DFT results

1. CaLaRhCo (space group Amm2): PBEsol+SOC N(E) within ~0.2 eV of EF 0.825 states/eV per atom, highest spin magnetic moment among all atomic sites 0.703 μB, largest magnitude of the atomic orbital moment μL 0.065 μB
2. tetragonal Al2PtNi (space group I-4m2): HSE06 N(E) within ~0.2 eV of EF 0.177 states/eV per atom, average vF 10.05 10⁵ m/s
3. orthorhombic GaZnHfMg (space group Pmmm), (010)-plane biaxial strain: +1.5%: mBEEF N(E) within ~0.2 eV of EF 0.337 states/eV per atom, average vF 6.394 10⁵ m/s, ΔE vs. the undeformed cell 4.332 meV atom⁻¹, average in-plane normal stress (+ tensile, − compressive) 2.344 GPa
4. trigonal CdLiAgO2 (space group P3m1), lattice fixed to that of NaLiCdO2: MS-PBEl N(E) within ~0.2 eV of EF 0.483 states/eV per atom
5. trigonal CdPt2B (space group P-3m1): vdW-DF-cx N(E) within ~0.2 eV of EF 0.230 states/eV per atom, average vF 6.713 10⁵ m/s
6. rhombohedral Mo2VTi2 (space group R-3m): r2SCAN N(E) within ~0.2 eV of EF 1.234 states/eV per atom
7. cubic AlFe2Ge (space group Fm-3m): r2SCAN N(E) within ~0.2 eV of EF 0.705 states/eV per atom, average vF 3.430 10⁵ m/s, spin polarisation in the vicinity of the Fermi level -47.16 %, highest spin magnetic moment among all atomic sites 0.193 μB
8. orthorhombic ordered Ta0.5Nb1.5Sn (space group Amm2): r2SCAN N(E) within ~0.2 eV of EF 0.415 states/eV per atom
9. SnWS4 (space group Cm): optB88-vdW N(E) within ~0.2 eV of EF 0.363 states/eV per atom
10. tetragonal ordered Nb0.875Ta0.125 (space group I4/mmm): LDA N(E) within ~0.2 eV of EF 1.489 states/eV per atom
11. tetragonal TiSi (space group P4/mmm): LDA N(E) within ~0.2 eV of EF 1.043 states/eV per atom
12. hexagonal MgB2, under uniaxial strain of -1.5% in the [11-20] direction: LDA N(E) within ~0.2 eV of EF 0.228 states/eV per atom, average vF 8.471 10⁵ m/s, ΔE vs. the undeformed cell 2.728 meV atom⁻¹, uniaxial stress σ (positive in tension) -6.424 GPa
13. MoP (space group P-6m2): LDA N(E) within ~0.2 eV of EF 0.381 states/eV per atom, average vF 6.347 10⁵ m/s
14. orthorhombic HfPSe (space group Immm): PBEsol N(E) within ~0.2 eV of EF 0.139 states/eV per atom, G_VRH 83.30 GPa, VRH-averaged elastic modulus E 203.8 GPa, polycrystalline Poisson's ratio ν (Hill average) 0.223, polycrystalline longitudinal sound velocity 5.168 km/s, transverse acoustic velocity vT in polycrystalline form 3.085 km/s
15. ScZr4 (space group I4/m): r2SCAN N(E) within ~0.2 eV of EF 1.426 states/eV per atom, polarization-averaged intraband plasma energy 4.307 eV, in-plane Drude plasma frequency 4.275 eV, Drude plasma energy ħω_p along the c axis 4.370 eV, ρ × λ (directional average) 9.355 10⁻¹⁶ Ω m², (ρλ)_ab 9.716 10⁻¹⁶ Ω m²
16. rhombohedral Nb2HfC2 (space group R-3m): HSE06 N(E) within ~0.2 eV of EF 0.195 states/eV per atom
17. CuAl2-type NiTa2, (001)-plane biaxial strain: +3%: r2SCAN N(E) within ~0.2 eV of EF 0.865 states/eV per atom, ΔE vs. the undeformed cell 36.83 meV atom⁻¹, average in-plane normal stress (+ tensile, − compressive) 12.01 GPa
18. tetragonal Al6AgLa (space group P4/mmm): r2SCAN N(E) within ~0.2 eV of EF 0.259 states/eV per atom
19. orthorhombic Au5V3 (space group Amm2): PBEsol (remark: doubtful) N(E) within ~0.2 eV of EF 1.048 states/eV per atom, spin polarisation in the vicinity of the Fermi level 27.03 %, highest spin magnetic moment among all atomic sites 1.751 μB
20. tetragonal AlZn2MgCa (space group I-4m2), (001)-plane biaxial strain: -1.5%: SOGGA N(E) within ~0.2 eV of EF 0.504 states/eV per atom, average in-plane normal stress (+ tensile, − compressive) -0.803 GPa
21. monoclinic WP2, under uniaxial strain of +1.5% in the [100] direction: r2SCAN N(E) within ~0.2 eV of EF 0.279 states/eV per atom, ΔE vs. the undeformed cell 3.923 meV atom⁻¹, uniaxial stress σ (positive in tension) 5.561 GPa
22. orthorhombic IrMo3Ti4 (space group Pmmm): HSE06 N(E) within ~0.2 eV of EF 0.957 states/eV per atom
23. tetragonal CdCa4 (space group I4/m): HSE06 N(E) within ~0.2 eV of EF 0.697 states/eV per atom, G_VRH 9.00 GPa, VRH-averaged elastic modulus E 23.51 GPa, elastic modulus C11 30.64 GPa, elastic modulus C12 15.63 GPa, elastic modulus C13 12.28 GPa
24. rhombohedral Zn3Cu2 (space group R-3m): HSE06 N(E) within ~0.2 eV of EF 0.184 states/eV per atom